First-principles data

Within DFT-LDA, monoclinic CuNiO2 in C2/m, no. 12 is found to have a magnetic moment of 0.20 μB/atom.
Within r²SCAN, trigonal U4ReOsAl6 in P-3m1, no. 164 (remark: doubtful: the cells may differ in a second way, such as a distortion that only some of them made, so their differences needn't come from the stated change) is found to have a magnetic moment of 0.85 μB/atom.
Within HSE, the (100) surface of Pu2Ni2In in P4/mbm (3.5 Å film) (remark: not the ground state) is found to have a magnetic moment of 2.15 μB/atom.
Within r2SCAN+rVV10, a (010) slab of orthorhombic Cr5Fe3 in Cmmm, no. 65 (t_film = 7.9 Å) (remark: doubtful: the cells may be in different spin or electronic states, so their differences needn't come from the stated change) is found to have a magnetic moment of 0.98 μB/atom.
Within HSE, a (110) film of WRh8 (about 11 Å thick ({100} on the underlying cubic axes), with Co for the outermost Rh) (remark: doubtful: the result may owe much to the strain of another method's geometry) is found to have a magnetic moment of 0.77 μB/atom.
Within EV93, a (110) slab of cubic Eu2RuH6 in Fm-3m, no. 225 (t_film = 5.2 Å) is found to have a magnetic moment of 1.56 μB/atom.
A (010) slab of orthorhombic Sc3Ir2Co in Cmmm, no. 65 (t_film = 6.7 Å) was studied in r²SCAN (remark: doubtful), where its magnetic moment equals 0.14 μB/atom.
Within r²SCAN, tetragonal UCuSb2 in P4/nmm, no. 129 is found to have a magnetic moment of 0.63 μB/atom.